- IrMo<sub>2</sub>Rh [Pmmm]: PET-MAD-S 1.6 (machine-learned potential) lowest ω<sub>opt</sub>(Γ) (< 0 if imaginary) 116.5 cm-1
- Hg5ZnS2Te4 [P3m1]: PET-OMAD-S (machine-learned potential) lowest ω<sub>opt</sub>(Γ) (< 0 if imaginary) 11.88 cm-1
- CaF2-type platinum dialuminide, [111] axis strained uniaxially by +1.2%: rVV10+SOC lowest ω<sub>opt</sub>(Γ) (< 0 if imaginary) 221.0 cm-1
- Ba2F2ClBr [P4mm]: DFT (r2SCAN) lowest ω<sub>opt</sub>(Γ) (< 0 if imaginary) 76.90 cm-1, average lattice thermal conductivity at 300 K 1.931 W m⁻¹ K⁻¹, 300 K lattice thermal conductivity (LTC) transverse to the c axis 2.223 W m⁻¹ K⁻¹, lattice thermal conductivity κ<sub>L</sub> along c at 300 K 1.346 W m⁻¹ K⁻¹, orientation-averaged phonon thermal conductivity at 300 K for isotopically pure material 1.938 W m⁻¹ K⁻¹
- Ti3VAl2C2 [P3m1]: MACE-MPA-0 (machine-learned potential) lowest ω<sub>opt</sub>(Γ) (< 0 if imaginary) 96.04 cm-1
- S<sub>2</sub>Se<sub>3</sub>TeTi<sub>3</sub> [P3m1]: r2SCAN+rVV10 lowest ω<sub>opt</sub>(Γ) (< 0 if imaginary) 23.84 cm-1
- FrSe<sub>2</sub>Y [R-3m], [11-20] axis strained uniaxially by -0.8%: PET-MAD-S 1.6 (machine-learned potential) lowest ω<sub>opt</sub>(Γ) (< 0 if imaginary) 37.26 cm-1
- S<sub>2</sub>Se<sub>4</sub>Sn<sub>3</sub> [P-3m1], (0001) biaxial strain, ε = +4.5%: DFT-LDA (remark: doubtful: it relaxed to a cell whose proportions differ from the given one's by over 8%) lowest ω<sub>opt</sub>(Γ) (< 0 if imaginary) 25.57 cm-1
- C<sub>2</sub>Zr<sub>3</sub> [P-3m1]: vdW-DF3-opt2 lowest ω<sub>opt</sub>(Γ) (< 0 if imaginary) 122.7 cm-1
- S<sub>4</sub>Se<sub>2</sub>Ti<sub>3</sub> [P3m1], lattice fixed to that of Ge<sub>3</sub>S<sub>4</sub>Se<sub>2</sub>: r2SCAN+rVV10 lowest ω<sub>opt</sub>(Γ) (< 0 if imaginary) 23.17 cm-1
- Cu<sub>2</sub>SnTe<sub>3</sub> [Imm2], (001) biaxial strain, ε = +1.6%: DFT (PBEsol) lowest ω<sub>opt</sub>(Γ) (< 0 if imaginary) 45.62 cm-1
- Na2BaO2 [P-3m1]: vdW-DF-cx lowest ω<sub>opt</sub>(Γ) (< 0 if imaginary) 108.2 cm-1